First-principles data

r2SCAN predicts that GaAlZn4O7 [P6_3/mmc, hexagonal] ((0001) biaxial strain, ε = +3%) has a lattice constant a of 3.260 Å, a lattice constant c of 32.27 Å, a density of 5.258 g/cm³, a mean distance to the nearest neighbour of 1.968 Å, a shortest distance from Zn to its first shell of neighbours of 1.970 Å and a longest distance from Zn to its first shell of neighbours of 1.987 Å. PBEsol+DMFT gives Pd5MnAs [P4/mmm, tetragonal] ((001) biaxial strain, ε = -2%) (remark: not the ground state) a largest lasting moment of a d shell in the paramagnet of 4.169 μB and a largest instantaneous moment of a d shell of 4.240 μB. PBEsol gives AlRhRu [Cmcm, orthorhombic] a density of states within about 0.2 eV of the Fermi level of 1.072 states/eV per atom. PBEsol predicts that PbSc4AsTe2 [P2/m, monoclinic] has a theoretical band gap of 0.00 eV. PBEsol gives MoTaTi2GeSi [Pm, monoclinic] (under +3.6% shear between [001] and [010]) a density of states within about 0.4 eV of the Fermi level of 0.683 states/eV per atom, an energy relative to the unstrained cell of 8.690 meV/atom and a shear stress of 4.987 GPa. r2SCAN+D3(BJ) gives Hg2Cs2Te3 [C2/m, monoclinic] a theoretical smallest direct gap of 0.498 eV. MACE-MPA-0 (machine-learned potential) predicts that Nb2La2CaO9 [I4/mmm, tetragonal] has a volume of 14.4 Å³/atom. PBEsol predicts that AlPtCoRh [Pmmm, orthorhombic] (magnetic moments in a 120° spiral) has a theoretical band gap of 0.00 eV. PBEsol gives In2MgSiN4 [I-42m, tetragonal] a theoretical band gap of 1.26 eV. r2SCAN+rVV10 gives Pt2Sn2TiSe10 [P3m1, trigonal] (+1.2% [1-100] uniaxial strain) an energy relative to the unstrained cell of 1.096 meV/atom and a uniaxial stress, positive in tension of 1.325 GPa. PET-OMAD-S (machine-learned potential) predicts that AlGaPSb [P2/m, monoclinic] has a lowest optical phonon at the zone centre (negative if imaginary) of 16.19 cm⁻¹. rev-vdW-DF2 predicts that Li2TeBr6 [R-3, rhombohedral] has a volume of 27.4 Å³/atom.